Computed values

## CaMg2Au [Cmcm]
r2SCAN meta-GGA results
field gradient Vzz (Ca): 2.43 ×10²¹ V/m²
field gradient's asymmetry (Ca): 0.60
quadrupole coupling size (Ca): 2.40 MHz
highest NQR line (Ca): 0.494 MHz
field gradient Vzz (Mg): -0.94 ×10²¹ V/m²
field gradient's asymmetry (Mg): 0.94

## BaH2 [P63/mmc]
r2SCAN meta-GGA results
field gradient Vzz (Ba): 15.2 ×10²¹ V/m²
field gradient's asymmetry (Ba): 0.00
quadrupole coupling size (Ba): 86.9 MHz
highest NQR line (Ba): 43.5 MHz

## Y6GaSe2S3 [C2/m]
r2SCAN meta-GGA results
field gradient Vzz (Ga): 0.52 ×10²¹ V/m²
field gradient's asymmetry (Ga): 0.51
quadrupole coupling size (Ga): 2.15 MHz
highest NQR line (Ga): 1.12 MHz
field gradient Vzz (Se): 2.21 ×10²¹ V/m²
field gradient's asymmetry (Se): 0.09

## Sr2ZnAsP [Cmc21]
r²SCAN+rVV10 results
field gradient Vzz (Zn): 3.94 ×10²¹ V/m²
field gradient's asymmetry (Zn): 0.42
quadrupole coupling size (Zn): 11.6 MHz
highest NQR line (Zn): 3.37 MHz
field gradient Vzz (As): -11.1 ×10²¹ V/m²
field gradient's asymmetry (As): 0.65